compound, symmetry, functional, result, experiment
CdMg2Sb2, Ibca, hybrid DFT (HSE06), calculated least direct gap 1.17 eV; calculated band gap with spin-orbit coupling 0.73 eV, -
TlTaF6, Pa-3, hybrid DFT (HSE06), calculated least direct gap 6.75 eV, -
Cu6S2Se, P41212, hybrid DFT (HSE06), calculated least direct gap 1.71 eV, -
SrGeTeO6, P312, hybrid DFT (HSE06), calculated least direct gap 5.36 eV; calculated band gap with spin-orbit coupling 5.18 eV, -
La7BiAuTa7O32, P1, r²SCANh, calculated least direct gap 2.04 eV; calculated band gap with spin-orbit coupling 2.07 eV; density 8.03 g/cm³; energy above competing phases 50 meV/atom, -
Al2As3CuGeMgS2, C222, hybrid DFT (HSE06), calculated least direct gap 1.37 eV, -
Be2Al5Si2As9, C222, hybrid DFT (HSE06), calculated least direct gap 1.68 eV; calculated band gap with spin-orbit coupling 1.57 eV; density 3.86 g/cm³; energy above competing phases 22 meV/atom, -
AsB3O6, C2/c, DFT-PBEsol, calculated least direct gap 5.26 eV, -
Ge, I-43m, hybrid DFT (HSE06), calculated least direct gap 1.70 eV, -
Hg3BeSe4, I-42m, hybrid DFT (HSE06), calculated least direct gap 0.80 eV, -
I12NaRuSc6, R-3, hybrid DFT (HSE06), calculated least direct gap 1.16 eV, -
Bi2O8Sb2Si, Pcca, hybrid DFT (HSE06), calculated least direct gap 2.91 eV; calculated band gap with spin-orbit coupling 2.81 eV, -
Na12Nb4O17, P1, hybrid DFT (HSE06), calculated least direct gap 4.94 eV; density 3.80 g/cm³, -
K2Se, Pnma, hybrid DFT (HSE06), calculated least direct gap 2.86 eV; density 2.52 g/cm³; energy above competing phases 26 meV/atom, K2Se (Fm-3m): density = 2.29 g/cm³
CdMgTe2, R-3m, hybrid DFT (HSE06), calculated least direct gap 0.43 eV; calculated band gap with spin-orbit coupling 0.00 eV, -
GaInLi2Se6Si2Te2, P1, hybrid DFT (HSE06), calculated least direct gap 2.69 eV; calculated band gap with spin-orbit coupling 2.55 eV, -